Computed values

According to r²SCAN, the Nb-Mo-Rh compound Nb4MoRh in P2/m has a ρ × λ (worst axis) of 14.3 ×10⁻¹⁶ Ω m².

According to r²SCAN, the barium cerium uranium nitride Ba3Ce2UN6 in C2/m has a ρ × λ (worst axis) of 68.4 ×10⁻¹⁶ Ω m² and a transport spin polarisation of -9 %.

At the r²SCAN level, the Cr-Ni-Zn compound CrNi15Zn4 in P4/mmm shows a ρ × λ (worst axis) of 31.1 ×10⁻¹⁶ Ω m² and a transport spin polarisation of 32 %.

According to r²SCAN, the yttrium nickel arsenide YNi3As2 in P-3m1 has a ρ × λ (worst axis) of 15.0 ×10⁻¹⁶ Ω m².